Calculated properties

With DFT-r2SCAN, we obtain for Zn₅MoZr₆ in Cmmm an EFG Vzz (Mo) of -1.18 ×10²¹ V/m², a Mo quadrupolar asymmetry parameter ηQ of 0.07, an absolute value of eQV_zz/h at the molybdenum nucleus of 0.629 MHz and a Mo NQR frequency ν_NQR (highest line) of 0.189 MHz.
With DFT-r2SCAN, we obtain for FeCu₆GeS₈ in F-43m an EFG Vzz (Cu) of -0.92 ×10²¹ V/m², a Cu quadrupolar asymmetry parameter ηQ of 0.16, an absolute value of eQV_zz/h at the copper nucleus of 4.91 MHz, a Cu NQR frequency ν_NQR (highest line) of 2.47 MHz, an EFG Vzz (Fe) of 0.00 ×10²¹ V/m² and an EFG Vzz (Ge) of 0.00 ×10²¹ V/m².
Calculations on Ga7Sn in I4/mmm with DFT-r2SCAN yield an EFG Vzz (Sn) of 8.81 ×10²¹ V/m² and a Sn quadrupolar asymmetry parameter ηQ of 0.00.
Calculations on ZnAu₂AgMg in P2₁/m with DFT-r2SCAN yield an EFG Vzz (Zn) of -1.98 ×10²¹ V/m², a Zn quadrupolar asymmetry parameter ηQ of 0.27, an absolute value of eQV_zz/h at the zinc nucleus of 5.85 MHz and a Zn NQR frequency ν_NQR (highest line) of 1.73 MHz.
Calculations on USc₂Tl₃Te₆ in C2/m with r2SCAN+rVV10 yield an EFG Vzz (Sc) of -0.42 ×10²¹ V/m², a Sc quadrupolar asymmetry parameter ηQ of 0.76, an absolute value of eQV_zz/h at the scandium nucleus of 2.25 MHz and a Sc NQR frequency ν_NQR (highest line) of 0.452 MHz.
With r2SCAN+rVV10, we obtain for C₂₆H₃₆CoN₂O₁₄ in P-1 an EFG Vzz (N) of -8.26 ×10²¹ V/m², a N quadrupolar asymmetry parameter ηQ of 0.17, an absolute value of eQV_zz/h at the nitrogen nucleus of 4.08 MHz, a N NQR frequency ν_NQR (highest line) of 3.23 MHz, an EFG Vzz (Co) of -11.2 ×10²¹ V/m² and a Co quadrupolar asymmetry parameter ηQ of 0.45.
Calculations on LiCe2Ir4Si3 in P-4m2 with DFT-r2SCAN yield an EFG Vzz (Li) of 0.07 ×10²¹ V/m², a Li quadrupolar asymmetry parameter ηQ of 0.00, an absolute value of eQV_zz/h at the lithium nucleus of 0.064 MHz and a Li NQR frequency ν_NQR (highest line) of 0.032 MHz.
With r2SCAN+U, we obtain for Np₃MgK₄O₁₂ in Im-3m an EFG Vzz (K) of -0.25 ×10²¹ V/m², a K quadrupolar asymmetry parameter ηQ of 0.00, an absolute value of eQV_zz/h at the potassium nucleus of 0.368 MHz, a K NQR frequency ν_NQR (highest line) of 0.184 MHz and an EFG Vzz (Mg) of 0.00 ×10²¹ V/m².
With DFT-r2SCAN, we obtain for KLiZnH4 in P63 an EFG Vzz (K) of -0.91 ×10²¹ V/m², a K quadrupolar asymmetry parameter ηQ of 0.00, an absolute value of eQV_zz/h at the potassium nucleus of 1.33 MHz, a K NQR frequency ν_NQR (highest line) of 0.666 MHz, an EFG Vzz (Li) of 0.065 ×10²¹ V/m² and a Li quadrupolar asymmetry parameter ηQ of 0.00.
With DFT-r2SCAN, we obtain for In₄Ca in Imma an EFG Vzz (Ca) of -0.59 ×10²¹ V/m², a Ca quadrupolar asymmetry parameter ηQ of 0.74, an absolute value of eQV_zz/h at the calcium nucleus of 0.579 MHz and a Ca NQR frequency ν_NQR (highest line) of 0.117 MHz.
Calculations on AgBiAuTe3 in P21/m with r2SCAN+rVV10 yield an EFG Vzz (Ag) of -4.66 ×10²¹ V/m², an Ag quadrupolar asymmetry parameter ηQ of 0.21, an EFG Vzz (Bi) of -9.26 ×10²¹ V/m², a Bi quadrupolar asymmetry parameter ηQ of 0.28, an absolute value of eQV_zz/h at the bismuth nucleus of 94.5 MHz and a Bi NQR frequency ν_NQR (highest line) of 15.7 MHz.
With r2SCAN+rVV10, we obtain for Os₂OF₈ in C2/m an EFG Vzz (O) of 6.99 ×10²¹ V/m², an O quadrupolar asymmetry parameter ηQ of 0.82, an absolute value of eQV_zz/h at the oxygen nucleus of 4.33 MHz and an O NQR frequency ν_NQR (highest line) of 1.18 MHz.